- pre-reaction complex of the gas-phase insertion ReCl5 + SiF2 → Re(SiClF2)Cl4, triplet state: ωB97M-V//ωB97X-D3(BJ) (remark: not checked against measurements; strong spin-orbit coupling is left out) ΔH_298 with respect to the isolated reactants -18.9 kJ/mol
- wurtzite AlN (P63mc), S on N's site next to Zr on Al's site, charge -1, spin 1/2, about C1 symmetry, nucleus: N with 3 Al at 1.81 to 1.86 Å and 1 Zr at 2.13 Å, 2.13 Å from the atom with the most spin: r2SCAN on HSE06 geometries (remark: the ground state is unsure) ¹⁴N NQCC -1.03 MHz, atomic spin population (Voronoi partitioning) 0.054 electrons
- non-crystalline In–Ga–Zn oxide with [In]:[Ga]:[Zn] = 4:1:1, O atom (bonded to 3 In and 1 Zn; 3.49 Å from the defect) at an O vacancy (charge +2; the missing O was bonded to 2 In and 1 Zn; nearest metals In at 2.3 Å, Zn at 2.4 Å, In at 2.6 Å, Zn at 2.9 Å and In at 3.1 Å): r²SCAN (remark: not checked against measurements; a learned potential made the glass; without the cell's charged background, about 0.2 eV higher per unit of positive charge; with the core hole its sign may differ) initial-state O 1s binding energy relative to the average for oxygen in the defect-free film 0.21 eV, initial-state ΔBE(O 1s) vs. the same atom without the defect 0.05 eV
- second saddle point on the path by which F⁻ cleaves the Hf–O bond of the HfO2 model compound Hf(OH)3-OHf(OH)3 in water, 6 further explicit waters, etchant at 1 mol/L, a path on which the metal first binds the new group; at this point: Hf-O breaks: ωB97M-V/SMD//B3LYP-D4 Wiberg bond index of the Hf–O bond to the leaving group 0.10, intrinsic atomic orbital partial charge on the central hafnium atom 1.75 e, q_IAO(leaving O) -0.84 e